First-principles data

When a substitutional Lu impurity at the Hf site complexed with a substitutional Ta impurity at the Hf site (Lu$_\text{Hf}$–Ta$_\text{Hf}$) in monoclinic HfO$_2$ (charge +1, spin 1/2, about C1 symmetry, nucleus: Hf with 7 O at 2.03 to 2.29 Å, 2.14 Å from the atom with the most spin) is calculated with r2SCAN on HSE06 geometries (remark: the isotropic part lacks core polarization), the isotropic ¹⁷⁷Hf hyperfine coupling a is -17.0 MHz and the axial ¹⁷⁷Hf hyperfine coupling b (A∥ = a + 2b) is -0.66 MHz.
When a substitutional Al impurity at the Hf site complexed with a substitutional La impurity at the Hf site (Al$_\text{Hf}$–La$_\text{Hf}$) in ordered Hf$_{0.5}$Zr$_{0.5}$O$_2$ in Pc (polar orthorhombic phase, Hf and Zr in alternate (001) planes, charge -1, spin 1/2, about C1 symmetry, nucleus: Hf with 7 O at 2.08 to 2.20 Å, 3.55 Å from the atom with the most spin) is calculated with r2SCAN on HSE06 geometries (remark: this charge is never the stable one; the isotropic part lacks core polarization), the isotropic ¹⁷⁷Hf hyperfine coupling a is -12.5 MHz and the axial ¹⁷⁷Hf hyperfine coupling b (A∥ = a + 2b) is 0.30 MHz.